- 4H-SiC, C$_{\mathrm{Si}}$-Sc$_{\mathrm{Si}}$, 4H polytype, charge 0, spin 1/2, on the hexagonal site of Si and the quasi-cubic site of Si, about Cs symmetry, nucleus: C with 3 Si at 1.86 to 1.87 Å, with the most spin: HSE06 principal ¹³C hyperfine coupling constant of smallest magnitude 28.3 MHz, ¹³C hyperfine tensor eigenvalue with the second-largest absolute value 28.6 MHz, ¹³C hyperfine tensor eigenvalue with the largest absolute value 210 MHz, part of the ¹³C hyperfine constant a$_{iso}$ due to core-electron spin polarization -69.8 MHz